First-principles data

hybrid DFT (HSE06) predicts that a neutral Nb-on-Ta antisite in TaNb2W3C3 (P3m1) (36-atom cell) has a density of electronic states g(E) within roughly 0.4 eV on either side of the Fermi level of 0.294 states/eV per atom. DFT-PBEsol gives Au replacing Mg (AuMg) (site 4 of 5) in ordered Mg$_3$In$_{0.75}$Ga$_{0.25}$ (No. 123) (site fraction 1/48) a density of electronic states g(E) within roughly 0.4 eV on either side of the Fermi level of 0.382 states/eV per atom. hybrid DFT (HSE06) predicts that the neutral Sc vacancy (VSc) in Sc$_2$HfNiCu$_2$Al$_3$ (No. 8) (periodic cell with 27 atoms) has a density of electronic states g(E) within roughly 0.4 eV on either side of the Fermi level of 0.443 states/eV per atom. OFR2 gives a neutral In-on-Fe antisite in NbFe2In (Fm-3m) (32-atom cell) (remark: doubtful) a density of electronic states g(E) within roughly 0.4 eV on either side of the Fermi level of 0.469 states/eV per atom, a spin polarization near E$_F$ of 6.54 %, a cell spin magnetic moment of 1.101 Bohr magnetons and a maximum spin magnetic moment on a single atom of 1.770 Bohr magnetons. HISS predicts that neutral O at an interstitial site (O$_{\mathrm{i}}$) in MgZr$_3$N (No. 47) (periodic cell with 30 atoms) has a density of electronic states g(E) within roughly 0.4 eV on either side of the Fermi level of 0.408 states/eV per atom. r2SCAN+rVV10+SOC gives Ti substituting for Zr (site 2 of 2) in ScHfZr2 (Pnma) (1 in 16) a density of electronic states g(E) within roughly 0.4 eV on either side of the Fermi level of 0.941 states/eV per atom. DFT (r2SCAN) predicts that O replacing N (ON) in Hf$_4$CN (No. 109) (site fraction 1/6) has a density of electronic states g(E) within roughly 0.4 eV on either side of the Fermi level of 0.419 states/eV per atom. r2SCAN+SOC gives neutral H at an interstitial site (H$_{\mathrm{i}}$) in Ta$_4$SiC$_2$ (No. 63) (periodic cell with 42 atoms) a density of electronic states g(E) within roughly 0.4 eV on either side of the Fermi level of 0.352 states/eV per atom. r2SCAN+SOC predicts that the neutral Mg vacancy (VMg) (next to 10 Mg and 2 Nb) in Mg$_{14}$NbBi (No. 187) (periodic cell with 48 atoms) has a density of electronic states g(E) within roughly 0.4 eV on either side of the Fermi level of 0.466 states/eV per atom. DFT (r2SCAN) gives Pd$_4$Ag$_2$Au (No. 5) a density of electronic states g(E) within roughly 0.4 eV on either side of the Fermi level of 0.891 states/eV per atom and an alloy formation enthalpy from the Immm parent compounds Pd$_4$Au$_3$ and Pd$_4$Ag$_3$ of -8.473 meV per atom. r2SCAN+SOC gives Ge replacing Ga (GeGa) in NbPt$_9$Ga$_2$ (No. 123) (site fraction 1/4) a density of electronic states g(E) within roughly 0.4 eV on either side of the Fermi level of 0.382 states/eV per atom. DFT-PBEsol gives ZrWC2 (P3) a density of electronic states g(E) within roughly 0.4 eV on either side of the Fermi level of 0.417 states/eV per atom. r2SCAN+D3(BJ)-ATM predicts that a neutral Hf-on-V antisite in Hf5VC2N4 (P3m1) (48-atom cell) (remark: doubtful: the cells may differ in a second way, such as a distortion that only some of them made, so their differences needn't come from the stated change) has a density of electronic states g(E) within roughly 0.4 eV on either side of the Fermi level of 0.282 states/eV per atom. LAK predicts that neutral P on the Ge site (PGe) in CaRh$_2$GeP (No. 107) (periodic cell with 25 atoms) has a density of electronic states g(E) within roughly 0.4 eV on either side of the Fermi level of 0.484 states/eV per atom. hybrid DFT (HSE06) gives Hf replacing Co (HfCo) in C15 TiCo$_2$ (No. 227) (site fraction 1/16) a density of electronic states g(E) within roughly 0.4 eV on either side of the Fermi level of 0.849 states/eV per atom. DFT (r2SCAN) gives N replacing O (NO) in Ca$_4$PtBiO (No. 107) (site fraction 1/5) a density of electronic states g(E) within roughly 0.4 eV on either side of the Fermi level of 0.301 states/eV per atom. r2SCAN+D3(BJ)-ATM gives a neutral Si vacancy in Ti8PdSi2Sb4 (C2) (30-atom cell) a density of electronic states g(E) within roughly 0.4 eV on either side of the Fermi level of 0.918 states/eV per atom. DFT (r2SCAN) gives Na replacing Ca (NaCa) (16-fold site) in Ca$_3$PdZn$_8$ (No. 12) (site fraction 1/9) a density of electronic states g(E) within roughly 0.4 eV on either side of the Fermi level of 0.386 states/eV per atom. hybrid DFT (HSE06) gives neutral B at an interstitial site (B$_{\mathrm{i}}$) in Zr$_5$NbC$_6$ (No. 12) (periodic cell with 36 atoms) a density of electronic states g(E) within roughly 0.4 eV on either side of the Fermi level of 0.172 states/eV per atom. DFT (r2SCAN) gives neutral Mg on the Ni site (MgNi) in MgLaNi$_2$Ga$_2$ (No. 164) (periodic cell with 24 atoms) a density of electronic states g(E) within roughly 0.4 eV on either side of the Fermi level of 0.576 states/eV per atom. DFT (r2SCAN) predicts that Pt substituting for Cu in Ca2CuO3 (Immm) (20% Pt) (remark: doubtful: the average over energy may be far from the value at the Fermi level itself, and can even change the other way) has a density of electronic states g(E) within roughly 0.4 eV on either side of the Fermi level of 0.105 states/eV per atom. r2SCAN+D3(BJ) predicts that N substituting for O (site 1 of 3) in Sr3V2O5H2 (Immm) (20% N) (remark: not the ground state) has a density of electronic states g(E) within roughly 0.4 eV on either side of the Fermi level of 0.147 states/eV per atom, a spin polarization near E$_F$ of 98.41 %, a cell spin magnetic moment of 3 Bohr magnetons and a maximum spin magnetic moment on a single atom of 1.222 Bohr magnetons. v2-sregTM gives a neutral Mg vacancy in MgTi2Rh3 (P4/mmm) (24-atom cell) a density of electronic states g(E) within roughly 0.4 eV on either side of the Fermi level of 0.696 states/eV per atom. HSE12s predicts that Mn substituting for Fe in FeNi2W (P4/mmm) (25% Mn) has a density of electronic states g(E) within roughly 0.4 eV on either side of the Fermi level of 0.508 states/eV per atom. hybrid DFT (HSE06) predicts that a neutral Ga-on-Al antisite (site 2 of 2) in Ga2Al2AsSb3 (P3m1) (32-atom cell) has a density of electronic states g(E) within roughly 0.4 eV on either side of the Fermi level of 0.030 states/eV per atom. BEEF-vdW gives Fe3IrSi4 (R3) a density of electronic states g(E) within roughly 0.4 eV on either side of the Fermi level of 0.704 states/eV per atom, a spin polarization near E$_F$ of -25.71 % and a maximum spin magnetic moment on a single atom of 0.995 Bohr magnetons. HISS predicts that Al replacing Mg (AlMg) in Mg$_4$Pd$_3$In (No. 123) (site fraction 1/16) has a density of electronic states g(E) within roughly 0.4 eV on either side of the Fermi level of 0.277 states/eV per atom. DFT (r2SCAN) gives NbMoSi (P31m) a density of electronic states g(E) within roughly 0.4 eV on either side of the Fermi level of 0.388 states/eV per atom. DFT (LDA) predicts that SnGe$_{11}$ (No. 21) has a density of electronic states g(E) within roughly 0.4 eV on either side of the Fermi level of 0.049 states/eV per atom. DFT-PBEsol predicts that neutral Cu at an interstitial site (Cu$_{\mathrm{i}}$) in In$_6$ReO$_{12}$ (No. 148) (periodic cell with 38 atoms) has a density of electronic states g(E) within roughly 0.4 eV on either side of the Fermi level of 0.225 states/eV per atom, a spin polarization near E$_F$ of 54.24 %, a cell spin magnetic moment of 2.915 Bohr magnetons and a maximum spin magnetic moment on a single atom of 1.176 Bohr magnetons. DFT (r2SCAN) gives neutral Al on the Ir site (AlIr) in IrRh$_4$Al$_5$ (No. 123) (periodic cell with 40 atoms) a density of electronic states g(E) within roughly 0.4 eV on either side of the Fermi level of 0.321 states/eV per atom. TASK predicts that Ga substituting for Au in Rh2AuIn (P4/mmm) (12.5% Ga) has a density of electronic states g(E) within roughly 0.4 eV on either side of the Fermi level of 0.732 states/eV per atom.